A thin (110)-oriented layer of InTe (indium(II) telluride) (roughly 11 Å in thickness, outermost In sites occupied by Pb) was studied in PBEsol, where its calculated energy band gap equals 0.00 eV.
Within SCAN, a neutral H interstitial in diamond cubic Si in Fd-3m (32-atom cell, from the pure elements) (remark: doubtful: it includes the strain energy of another functional's geometry) is found to have a ΔEf of 1.64 eV.
A 2D sheet of orthorhombic NiNb2S5 in Cmcm, orthorhombic (2 layers thick) was studied in PBEsol, where its work function φ equals 5.51 eV.
A Pb substitutional on In (Pb(In)) in rhombohedral ordered In0.5GaAl0.5O3 in R3, rhombohedral (site fraction 1/4) was studied in mBJ, where its net μ_spin per cell equals 1 Bohr magnetons and its largest on-site spin moment equals 0.273 Bohr magnetons.
The (100) surface of orthorhombic Fe2Co in Fmmm, orthorhombic (t_film = 4.2 Å) was studied in SevenNet-0 (machine-learned potential), where its surface energy σ equals 2.32 J/m2.
The (11-20) surface of CdHgSeTe in P3m1 (9.1 Å film) was studied in PBEsol+D3(BJ), where its valence band maximum below the vacuum level equals 5.37 eV.
The (10-10) surface of wurtzite magnesium selenide in P63mc, hexagonal (t_film = 14.6 Å) was studied in PBEsol, where its CBM depth below vacuum equals 3.71 eV.
The (001) surface of monoclinic YNbO4 (yttrium orthoniobate) in P2/c, monoclinic (t_film = 7.9 Å) was studied in r2SCAN, where its valence band maximum below the vacuum level equals 7.49 eV.
The (11-20) surface of rhombohedral SbAs (antimony arsenide) in R3m, rhombohedral (t_film = 10.1 Å) was studied in LDA, where its CBM depth below vacuum equals 4.64 eV.
orthorhombic TiGe3O8 in Immm, orthorhombic was studied in PBEsol, where its volume per atom equals 9.9 Å³ per atom.
tetragonal B2PN in P-4m2, tetragonal was studied in PBEsol, where its volume per atom equals 8.6 Å³ per atom.
Within vdW-DF, a neutral S-site vacancy (V(S)) (site 2 of 4) in 6R-tantalum disulphide (24-atom host supercell, Ta-rich regime) (remark: doubtful: it includes the strain energy of another functional's geometry) is found to have a ΔEf of 1.14 eV.
A 2D sheet of hexagonal NbOSe in P63mc, hexagonal (layer number N = 1) was studied in LDA (VWN), where its calculated energy band gap equals 0.00 eV.
Within MACE-MPA-0 (machine-learned potential), tetragonal Mo3B2 in P4/mbm, tetragonal is found to have an E_f of -0.38 eV atom⁻¹.
The (10-10) surface of MgZnSe2 in R-3m (7.7 Å film) was studied in revPBE+D3(BJ), where its CBM depth below vacuum equals 4.37 eV.
Within HSE06, a sheet of MnCrAl2O4Cl4 in Fmm2 (1 layer) (remark: doubtful) is found to have a valence band maximum below the vacuum level of 7.93 eV.
Within PBE, monoclinic MgCd2Zn2CoO6 in Cm, monoclinic is found to have a theoretical density of 5.424 g/cm^3, an average nearest-neighbor distance of 2.019 Å, a lattice parameter a of 12.29 Å, a lattice parameter b of 3.375 Å, a unit cell dimension c of 8.149 Å and a conventional-cell β of 104.4 °.
In experiments on Ti2O3 (R-3c), the work function is 3.9 eV (single crystal, (10-12) face, UHV cleaved). The (001) surface of Th2S3-type dititanium trioxide (t_film = 4.1 Å) was studied in PBE, where its work function φ equals 3.71 eV.
Within r2SCAN, a neutral Te-on-Se antisite defect (Te(Se)) (site 2 of 2) in trigonal Zn3SeTe2 in P3m1, trigonal (supercell size: 36 atoms) is found to have an average outward relaxation of the first-neighbor shell around the defect of 0.133 Å and a maximum host-atom displacement Δr_max of 0.158 Å.
rhombohedral ordered NaTa0.5Nb0.5O3 in R3, rhombohedral was studied in PBEsol, where its theoretical density equals 5.806 g/cm^3, its average nearest-neighbor distance equals 2.020 Å, its lattice parameter a equals 5.493 Å, its unit cell dimension c equals 13.66 Å and its mean separation ⟨d⟩ between sodium and its 6 closest neighbors equals 2.505 Å.
Within PBEsol, a P substitutional on N (P(N)) (next to 2 Nb and 4 Ta) in tetragonal Nb2TaCN2 in I4mm, tetragonal (site fraction 1/10) is found to have a substitutional energy of 2.75 eV.
The (110) surface of cubic VNiSi in F-43m, cubic (t_film = 7.8 Å) was studied in PBE (remark: doubtful: the k-points may have missed a band edge, or a crossing of bands), where its CBM depth below vacuum equals 4.76 eV.
Within LDA, a neutral C vacancy in Sn3C2Ge in I-4m2 (30-atom cell, from the pure elements) is found to have a ΔEf of -1.44 eV.
Within rev-vdW-DF2, trigonal TaMoSSe3 in P3m1, trigonal is found to have an average DOS within approximately ±0.4 eV of the Fermi level of 0.360 states/eV per atom.